Calculated properties

1. caesium silver bismuth chloride double perovskite (Fm-3m, #225): the RPA on formation and cohesion (on PBEsol's orbitals) random-phase-approximation (RPA) formation energy -1.51 eV/atom, RPA cohesive energy 2.80 eV/atom
2. Na4ScO2F3 (R-3m, #166): the RPA on formation and cohesion (on PBEsol's orbitals) random-phase-approximation (RPA) formation energy -2.99 eV/atom, RPA cohesive energy 4.42 eV/atom
3. LiCo2Ge4 (R-3m, #166): the RPA on formation and cohesion (on PBEsol's orbitals) (remark: from ferromagnetic hcp Co) random-phase-approximation (RPA) formation energy -0.11 eV/atom
4. Y4AsP2 (R-3m, #166): the RPA on formation and cohesion (on PBEsol's orbitals) random-phase-approximation (RPA) formation energy -1.50 eV/atom, RPA cohesive energy 5.16 eV/atom
5. SrCaAs (I4/mmm, #139): the RPA on formation and cohesion (on PBEsol's orbitals) random-phase-approximation (RPA) formation energy -1.06 eV/atom, RPA cohesive energy 3.01 eV/atom
6. Li4Ga3H12(BH4) (Cm): the RPA on formation and cohesion (on PBEsol's orbitals) random-phase-approximation (RPA) formation energy -0.16 eV/atom, RPA cohesive energy 2.53 eV/atom
7. MgBe2N2 (P-3m1): the RPA on formation and cohesion (on PBE's orbitals) random-phase-approximation (RPA) formation energy -1.19 eV/atom, RPA cohesive energy 4.66 eV/atom
8. YMgPt2 (P63/mmc, #194): the RPA on formation and cohesion (on PBEsol's orbitals) random-phase-approximation (RPA) formation energy -1.07 eV/atom